Calculated properties

Formula; Symmetry; System; Method; Remark; Result
Ba3FeSb2O6; No. 164; -; r2SCAN; not the ground state; "D(E) averaged from about 0.4 eV below to about 0.4 eV above EF 0.301 states/eV per atom; near-EF spin polarization -35.63 %; max. atomic spin moment ms 3.714 μB"
Zr5NbC5; C2/m; Na substituting for Zr (site 1 of 3), 1 in 15; r2SCAN+D3(BJ)-ATM; -; D(E) averaged from about 0.4 eV below to about 0.4 eV above EF 0.294 states/eV per atom
Ta3GaC2; No. 194; neutral vacant Ta site (VTa) (3-fold site), 48-site supercell; HSE06; -; D(E) averaged from about 0.4 eV below to about 0.4 eV above EF 0.191 states/eV per atom
MnAl6; Cmcm; Pt substituting for Mn, 1 in 6; MGGAC; -; D(E) averaged from about 0.4 eV below to about 0.4 eV above EF 0.256 states/eV per atom
Mo7RuN8; No. 156; F substitutional on N (FN) (site 4 of 4), substitution level 1/16; HSE06; -; D(E) averaged from about 0.4 eV below to about 0.4 eV above EF 0.280 states/eV per atom
Ti3VMn4; P4/mmm; -; r2SCAN+rVV10; doubtful: the average over energy may be far from the value at the Fermi level itself, and can even change the other way; D(E) averaged from about 0.4 eV below to about 0.4 eV above EF 1.006 states/eV per atom
SrAg7Zn5; No. 5; -; r2SCAN+SOC; -; D(E) averaged from about 0.4 eV below to about 0.4 eV above EF 0.325 states/eV per atom
MoRh2; Cmcm; neutral Mo-on-Rh antisite (next to 4 Mo and 8 Rh), 36-atom cell; HSE12; -; D(E) averaged from about 0.4 eV below to about 0.4 eV above EF 0.515 states/eV per atom
Y2Sc4Ge3O2; I4/mmm; -; PBEsol; -; "D(E) averaged from about 0.4 eV below to about 0.4 eV above EF 0.506 states/eV per atom; shear modulus (VRH average) 67.09 GPa; Young's modulus (Voigt–Reuss–Hill average) 165.4 GPa; C11 201.0 GPa; C12 84.00 GPa; C13 43.61 GPa"
BaTiRhP2; I-4m2; neutral Ti vacancy, 25-atom cell; PBEsol; -; D(E) averaged from about 0.4 eV below to about 0.4 eV above EF 0.573 states/eV per atom
Nb4WC2N3; No. 156; F substitutional on C (FC) (site 1 of 2), substitution level 1/8; HSE06; -; D(E) averaged from about 0.4 eV below to about 0.4 eV above EF 0.201 states/eV per atom
Ta4Pt; No. 2; -; revTPSS; -; D(E) averaged from about 0.4 eV below to about 0.4 eV above EF 0.775 states/eV per atom